Calculated properties

| Formula | Space group | Functional | Result |
|---|---|---|---|
| C24H16Cl2Cu2N2O2 | P-1 | r²SCAN+rVV10 | elastic constant C24 -1.3 GPa; elastic constant C25 -1.4 GPa; elastic constant C26 -3.5 GPa; elastic constant C34 5.7 GPa; elastic constant C35 -10.3 GPa; elastic constant C36 -4.0 GPa |
| Al2Zn7Sc3 | R-3m | r2SCAN meta-GGA | elastic constant C11 163 GPa; elastic constant C12 56.9 GPa; elastic constant C13 54.1 GPa; elastic constant C33 175 GPa; elastic constant C44 58.3 GPa; elastic constant C14 -1.2 GPa |
| In4AgSc5 | P4/mmm | r2SCAN meta-GGA | elastic constant C11 92.9 GPa; elastic constant C12 58.3 GPa; elastic constant C13 67.5 GPa; elastic constant C33 93.8 GPa; elastic constant C44 60.9 GPa; elastic constant C66 51.2 GPa |
| C12H10CuN2O6 | Cc | r²SCAN+rVV10 | elastic constant C44 7.6 GPa; elastic constant C55 9.9 GPa; elastic constant C66 10.7 GPa; elastic constant C15 -2.4 GPa; elastic constant C25 0.7 GPa; elastic constant C35 -15.2 GPa |
| MnY2C2 | C2/m | r2SCAN meta-GGA | elastic constant C11 209 GPa; elastic constant C12 46.6 GPa; elastic constant C13 51.9 GPa; elastic constant C22 240 GPa; elastic constant C23 40.0 GPa; elastic constant C33 194 GPa |
| Ba2ZnSn | P21/m | r2SCAN meta-GGA | elastic constant C11 36.7 GPa; elastic constant C12 15.8 GPa; elastic constant C13 14.8 GPa; elastic constant C22 44.5 GPa; elastic constant C23 19.6 GPa; elastic constant C33 36.8 GPa |
| AgAuC4N4 | P2/c | r2SCAN meta-GGA | elastic constant C44 4.5 GPa; elastic constant C55 22.3 GPa; elastic constant C66 4.9 GPa; elastic constant C15 -30.1 GPa; elastic constant C25 -7.4 GPa; elastic constant C35 -17.5 GPa |
| cuspidine (Ca4Si2O7F2) | - | r2SCAN meta-GGA | elastic constant C46 0.9 GPa |